Task: estimate the optB88-vdW//rev-vdW-DF2 result for the step BH3* + F* → BH2* + HF* on Ru(0001) with a preadsorbed F coverage of 11.8 nm⁻² (1.02 nm² cell) (remark: the same calculation in rev-vdW-DF2 missed its lab check on clean surfaces' barriers; only an estimate, as no saddle converged; it binds differently on the clean surface).
Answer: ΔETS relative to the clean surface (gas-phase reference for both) 2.94 eV

Q: What does rev-vdW-DF2 give for hydrogen loss from adsorbed H2O (H2O* → OH* + H*) on the Ir(211) slab carrying 1.6 preadsorbed C5H4Me groups per nm² (1.82 nm² cell) (remark: this method missed its lab check on clean surfaces' barriers; the clean surface's cell may differ in width)?
A: The ΔETS relative to the clean surface (gas-phase reference for both) is 0.02 eV.